Simulation summary

Mg4RhCu in #97, +2.25% shear strain between [110] and [001]; HSE06; density of states within about 0.2 eV of the Fermi level: 0.175 states/eV per atom; energy relative to the unstrained cell: 1.032 meV/atom; shear stress: 0.824 GPa
Nb2CrZn in #123; PBEsol; formation energy: 0.0 eV per atom
Rb4HCl2Br in #10, -0.5% uniaxial strain along [100]; r2SCAN; energy relative to the unstrained cell: 0.042 meV/atom; uniaxial stress, positive in tension: -0.075 GPa
SrCo2Pb2 in #139; r2SCAN; density: 9.204 g/cm³; mean distance to the nearest neighbour: 2.737 Å; lattice constant a: 4.346 Å; lattice constant c: 11.85 Å; mean distance from the Pb site to its 4 nearest neighbours: 2.553 Å